clean Rh(111), surface Rh atom (bonded to 9 Rh, and to C of the adsorbate; 0.1 Å above the adsorbate-free surface's top heavy atom; one of 5 alike) beside the adsorbed product of the step Ru(dmbd)(CO)3 → Ru(dmbd)(CO)2* + CO* (dmbd = 2,3-dimethylbutadiene), coverage 1.01 per nm²; r²SCAN on r²SCAN+rVV10 geometries (remark: the product may have lower forms); ground-state q_Bader(Rh) 0.04 e; final-state Bader charge of Rh, including the core-hole charge -0.08 e; highest minus lowest initial-state Rh 3d5/2 core-level shift (CLS) among like atoms 0.32 eV